First-principles data

When a surface Si atom (bonded to 3 Si, and to O of the adsorbate; 0.4 Å below the adsorbate-free surface's top heavy atom; one of 2 alike) beside intact adsorbed MoO2Cl2 on bare Si(100), with buckled dimers (p(2×2)) (coverage 0.85 per nm²) is calculated with r2SCAN ΔSCF on r2SCAN+rVV10 geometries (remark: its lab check passed, but had no case like this; at best metastable, as a reacted form is lower), the Si 2p3/2 binding energy (referenced to the vacuum level of the adsorbate-free surface, calibrated to one measured line) is 105.07 eV, the Si 2p3/2 core-level shift with respect to the substrate line is 0.82 eV, the initial-state Si 2p3/2 chemical shift referenced to the substrate signal is 0.66 eV and the Si 2p3/2 core-level shift from the substrate line (final-state part only) is 0.16 eV.
When a Si atom (in Cl2HSi; bonded to H and 2 Cl, and to N of the surface) of reacted SiHCl3 (split into Cl2HSi (on N and Si) and Cl (on Si)) on bare (0001)-oriented β-Si3N4 surface (surface coverage 0.67 nm⁻²) is calculated with PBEsol ΔSCF on r2SCAN+rVV10 geometries (remark: its lab check passed, but had no case like this; the surface is metastable, as it has a lower form; other products may be lower), the Si 2p3/2 binding energy (referenced to the vacuum level of the adsorbate-free surface, calibrated to one measured line) is 108.23 eV and the Si 2p3/2 core-level shift with respect to the substrate line is 1.50 eV.